Within PBEsol, 2H-SiC (space group P63mc) is found to have a polaron-equation E_ST for holes of 0.00 eV, a self-trapped hole level depth from the polaron equations of 0.00 eV, a max. atomic displacement around the STH of 0.00 Å, an energy gain on electron self-trapping from the first-principles polaron equations of 0.00 eV, a self-trapped electron level below the conduction band edge (polaron equations) of 0.00 eV and an electron-polaron maximum atomic displacement Δτ_max of 0.000 Å.